{"compound": "niobium diffusion along the (10-12)[1-210] symmetric tilt grain boundary in hexagonal close-packed ruthenium", "method": "RPBE", "remark": "the same calculation in r2SCAN missed its lab check", "migration barrier of the pair of substitutional Nb and a vacancy on Ru sites (along [1-210]) [eV]": 2.22, "migration barrier of the pair of substitutional Nb and a vacancy on Ru sites (along [10-1-1]) [eV]": 2.79}